PBEsol run on MoFeGa [#107], +3.6% uniaxial strain along [001], other dimensions held (remark: doubtful) finished: electronic density of states near the Fermi level (within about 0.2 eV) = 0.796 states/eV per atom, mean magnitude of the group velocity on the Fermi surface = 2.785 10⁵ m/s, ΔE vs. the undeformed cell = 13.15 meV/atom, uniaxial normal stress (compression negative) = 8.723 GPa
r²SCAN run on Ag2InScF6 [#225] (remark: doubtful: the gap is so narrow that the bands may be inverted) finished: conduction-band effective mass = 0.21 mₑ
PBE run on KIr4O8 [#87], -1% biaxial strain in the (001) plane finished: ΔE vs. the undeformed cell = 1.715 meV/atom, average in-plane normal stress (+ tensile, − compressive) = -2.135 GPa
PBEsol run on HfZr2SiO8 [C2/m], -2% uniaxial strain along [100] finished: conduction-band effective mass = 0.67 mₑ
r²SCAN run on CdAs2O6 [#162] finished: calculated bandgap energy = 2.8 eV
LDA run on W4S3Se5 [#8], -1.5% biaxial strain in the (100) plane finished: hole effective mass (harmonic mean over directions) = 0.824 mₑ
MACE-MPA-0 (machine-learned potential) run on MgTiS3 [#1] finished: enthalpy of formation = -1.2 eV/atom
PBEsol run on GeHf2N4 [#11] finished: enthalpy of formation = -1.0 eV/atom
LDA run on SrMg2Bi2 [P-3m1], -2.4% uniaxial strain along [11-20] finished: calculated bandgap energy = 0.6 eV
PBE0@PBE run on Zr2N2O [P21/m], +3% biaxial strain in the (001) plane, other dimensions held finished: calculated bandgap energy = 3.0 eV
r²SCAN run on tetrataenite (NiFe) finished: electronic density of states near the Fermi level (within about 0.2 eV) = 0.601 states/eV per atom, mean magnitude of the group velocity on the Fermi surface = 5.139 10⁵ m/s, electron spin polarization in an energy window around EF = -53.48 %, maximum spin magnetic moment on a single atom = 2.890 Bohr magnetons; vs observed: Fe0.5Ni0.5 (alloy, Fm-3m): ordered moment 2.54 μB (single crystal, for Fe, 300 K, disordered, neutron scattering)
PBEsol run on ScBN2 [P3m1] finished: calculated bandgap energy = 1.9 eV